Calculated properties

| formula | functional | remark | result |
|---|---|---|---|
| TeO₂(110) on a SrMg₂As₂(0001) substrate | r2SCAN+rVV10 with HSE06 band edges | - | ΔEv (film relative to the substrate) -2.05 eV; ΔEc (film relative to the substrate) 0.22 eV |
| AgScO₂(011̄2) on a NaRhO₂(101̄4) substrate | r2SCAN+rVV10 with HSE06 band edges | - | ΔEv (film relative to the substrate) -0.73 eV; ΔEc (film relative to the substrate) -0.46 eV |
| ScAlN₂(110) [wurtzite (10-10)] on a RbLaO₂(0001) substrate | r2SCAN+rVV10 with HSE06 band edges | - | ΔEv (film relative to the substrate) -2.16 eV; ΔEc (film relative to the substrate) -2.70 eV |
| P-3m1 SnSe2(0001) on R-3m RbNdS2(10-14) | r2SCAN+rVV10 with HSE06 band edges | 4f levels left out | ΔEv (film relative to the substrate) -0.62 eV; ΔEc (film relative to the substrate) -2.43 eV |
| Cu₂SiS₃(010) on a t-ZrO₂(100) substrate | r2SCAN+rVV10 with HSE06 band edges | - | ΔEv (film relative to the substrate) 3.56 eV; ΔEc (film relative to the substrate) 0.37 eV |
| YF₃(010) on a K₂Se(110) substrate | r2SCAN+rVV10 with HSE06 band edges | - | ΔEv (film relative to the substrate) -5.41 eV; ΔEc (film relative to the substrate) 1.95 eV |
| Fm-3m SnF3(100) on F-43m AlSb(100) | r2SCAN+rVV10 with HSE06 band edges | - | ΔEv (film relative to the substrate) -2.85 eV; ΔEc (film relative to the substrate) -0.43 eV |
| cubic CdS(110) on an AlInAs₂(112) [zincblende (110)] substrate, lattice match 2 | r2SCAN+rVV10 | not checked against measurements | ΔEv (film relative to the substrate) -1.10 eV; ΔEc (film relative to the substrate) -0.72 eV |
| Sb₂S₃(100) on a cubic ZnS(110) substrate | r2SCAN+rVV10 with HSE06 band edges | - | ΔEv (film relative to the substrate) 0.26 eV; ΔEc (film relative to the substrate) -1.36 eV |
| P-3m1 SnS2(0001) on P42/nmc HfO2(101) | r2SCAN+rVV10 with HSE06 band edges | - | ΔEv (film relative to the substrate) 0.39 eV; ΔEc (film relative to the substrate) -3.63 eV |
| TiS₂(0001) on an AlInAs₂(112) [zincblende (110)] substrate | r2SCAN+rVV10 with HSE06 band edges | - | ΔEv (film relative to the substrate) 0.47 eV; ΔEc (film relative to the substrate) -0.32 eV |
| AlInAs₂(100) [zincblende (110)] on a cubic CdSe(110) substrate | r2SCAN+rVV10 with dielectric-dependent hybrid r2SCAN band edges | not checked against measurements | ΔEv (film relative to the substrate) 0.90 eV; ΔEc (film relative to the substrate) 0.74 eV |
| GaP(110) on a CuGaS₂(110) substrate | r2SCAN+rVV10 with HSE06 band edges | - | ΔEv (film relative to the substrate) 0.27 eV |
| PdF₄(110) on a t-ZrO₂(101) substrate | r2SCAN+rVV10 with HSE06 band edges | - | ΔEv (film relative to the substrate) -0.51 eV; ΔEc (film relative to the substrate) -3.24 eV |
| SrAs(101̄0) on a CaTa₄O₁₁(101̄2) substrate | r2SCAN+rVV10 with HSE06 band edges | - | ΔEv (film relative to the substrate) 4.33 eV; ΔEc (film relative to the substrate) -0.05 eV |
| R-3m B6O(01-12) on Pmc21 InGaN2(010) [wurtzite (10-10)] | r2SCAN+rVV10 with HSE06 band edges | - | ΔEv (film relative to the substrate) 0.13 eV; ΔEc (film relative to the substrate) 1.34 eV |
| Ca₂PI(101̄4) on a TiPtSn(100) substrate | r2SCAN+rVV10 with HSE06 band edges | - | ΔEv (film relative to the substrate) -1.39 eV; ΔEc (film relative to the substrate) -0.27 eV |
| Gd₃GaO₆(110) on a Ba₂PdF₆(111) substrate | r2SCAN+rVV10 with HSE06 band edges | 4f levels left out | ΔEv (film relative to the substrate) 0.46 eV; ΔEc (film relative to the substrate) 1.76 eV |
| InP(110) on a cubic CdSe(110) substrate | r2SCAN+rVV10 with dielectric-dependent hybrid r2SCAN band edges | - | ΔEv (film relative to the substrate) 0.54 eV |
| MgTe(112̄0) on a SrV₂O₆(101) substrate | r2SCAN+rVV10 with HSE06 band edges | - | ΔEv (film relative to the substrate) 3.48 eV; ΔEc (film relative to the substrate) 2.38 eV |
| Na₂Te(110) on a Zn₂PN₃(100) substrate | r2SCAN+rVV10 with HSE06 band edges | - | ΔEv (film relative to the substrate) 0.60 eV; ΔEc (film relative to the substrate) -0.89 eV |
| Ca₃BN₃(110) on a ZnSiN₂(010) substrate | r2SCAN+rVV10 with HSE06 band edges | - | ΔEv (film relative to the substrate) 1.07 eV; ΔEc (film relative to the substrate) -2.52 eV |
| Li₃NbO₄(100) on a KAuO₂(010) substrate | r2SCAN+rVV10 with HSE06 band edges | - | ΔEv (film relative to the substrate) -2.87 eV; ΔEc (film relative to the substrate) -0.28 eV |
| ZnSiAs₂(100) on an InGaP₂(001) [zincblende (100)] substrate, lattice match 4 | r2SCAN+rVV10 with HSE06 band edges | not checked against measurements | ΔEv (film relative to the substrate) 0.27 eV; ΔEc (film relative to the substrate) 0.18 eV |
| P-4m2 InGaP2(100) [zincblende (110)] on Pm-3m Ca3SnO(110) | r2SCAN+rVV10 with HSE06 band edges | - | ΔEv (film relative to the substrate) -1.54 eV; ΔEc (film relative to the substrate) 0.00 eV |
| MoO₃(100) on a cubic CdSe(110) substrate | r2SCAN+rVV10 with HSE06 band edges | - | ΔEv (film relative to the substrate) -2.45 eV; ΔEc (film relative to the substrate) -0.64 eV |
| GaSb(100) on a ZnSnSb₂(100) substrate, lattice match 3 | r2SCAN+rVV10 | not checked against measurements | ΔEv (film relative to the substrate) -0.13 eV; ΔEc (film relative to the substrate) 0.11 eV |
| GaP(110) on an AlGaAs₂(100) [zincblende (110)] substrate | r2SCAN+rVV10 | not checked against measurements | ΔEv (film relative to the substrate) -0.25 eV; ΔEc (film relative to the substrate) 0.15 eV |
| Fm-3m GeTe(100) on F-43m InSb(100) | r2SCAN+rVV10 with HSE06 band edges | - | ΔEv (film relative to the substrate) 0.17 eV; ΔEc (film relative to the substrate) 0.36 eV |
| ZnSiAs₂(110) on a Si(110) substrate | r2SCAN+rVV10 | not checked against measurements | ΔEv (film relative to the substrate) -0.14 eV; ΔEc (film relative to the substrate) 0.44 eV |
| Ho₂O₂Se(011̄1) on a NaInSe₂(101̄1) substrate | r2SCAN+rVV10 with HSE06 band edges | 4f levels left out | ΔEv (film relative to the substrate) 0.48 eV; ΔEc (film relative to the substrate) 1.66 eV |
| LaOF(101) on a cubic GeTe(111) substrate | r2SCAN+rVV10 with HSE06 band edges | - | ΔEv (film relative to the substrate) -4.16 eV; ΔEc (film relative to the substrate) 1.95 eV |